Simulation summary

PBEsol ΔSCF on r²SCAN+rVV10 geometries predicts that a surface Si atom (bonded to H and 3 Si, and to Cu of the adsorbate; level with the adsorbate-free surface's top heavy atom) beside the adsorbed product of the step Si-H* + Cu(hfac)2 → Si-Cu(hfac)* + Hhfac on Si(100)-(2×1) with two H atoms per dimer, one at each end (areal coverage of 0.85 per square nanometer) (remark: its lab check passed, but had no case like this; the product may have lower forms) has a core-level Si 2p3/2 binding energy (from the vacuum level of the adsorbate-free surface, calibrated to one measured line) of 104.28 eV and a core-level Si 2p3/2 binding-energy shift (relative to the substrate's own line) of 0.29 eV.